Computed values

## Ag2TeSe2 (space group C2/m, No. 12), (20-1) surface plane
r²SCAN+rVV10 results
workfunction: 5.12 eV

## SrGaP (space group Cmcm, No. 63), (010) surface plane
DFT (r2SCAN) results
workfunction: 1.64 eV

## Rh4Zn3Sb (space group I4/mmm)
phonons alone in r²SCAN, at 300 K results
electron mean free path λ at 300 K (r2SCAN): 48.8 nm

## L10 iron platinum (space group P4/mmm, No. 123), (100) surface plane
DFT (r2SCAN) results
workfunction: 4.51 eV

## KSnAs (space group P6_3mc, No. 186)
r²SCAN, for one domain at 0 K results
magnitude of d33 along [001]: 0.8 pC/N

## Hf6CN2 (space group P-31m, No. 162)
the Boltzmann equation for a metal (on r²SCAN's electron-phonon coupling, with PBEsol's spin-orbit correction) results
r2SCAN electron mean free path at 300 K, including any spin-orbit correction: 2.7 nm
r2SCAN electron-phonon resistivity at 300 K, SOC-corrected where applicable: 57.13 μΩ cm
line resistivity at 8 nm linewidth and 300 K (square cross-section, r2SCAN with any spin-orbit coupling correction): 66.2 μΩ cm
τ_Drude (300 K, r2SCAN, SOC-corrected where applicable): 6.6 fs
r2SCAN electrical resistivity anisotropy ratio (max/min, including any SOC correction): 1.29
phonon-limited resistivity at 300 K along the most conductive direction (r2SCAN, with any spin-orbit correction): 52.82 μΩ cm

## wurtz-stannite Cu2CdSiSe4
r²SCANh results
calculated lowest direct bandgap: 1.49 eV
calculated band-gap energy (incl. SOC): 1.46 eV
theoretical density: 5.41 g/cm3
energy above the convex hull of competing phases: -21 meV/atom

## SrMg5O6 (space group C2/m, No. 12)
Boltzmann equation in r²SCAN results
relative coherence contribution to the lattice thermal conductivity at 300 K (BTE, r2SCAN): 20.86 %
lattice thermal conductivity anisotropy ratio κ_max/κ_min at 300 K (BTE, r2SCAN): 1.61
lattice contribution to the thermal conductivity along the least conducting axis at 300 K, calculated by solving the BTE with the r²SCAN functional: 2.76 W m⁻¹ K⁻¹
mean relative phonon linewidth at 300 K (r2SCAN): 4.4 %
avg. lattice thermal conductivity (LTC) at 300 K with the r2SCAN meta-GGA: 3.62 W m⁻¹ K⁻¹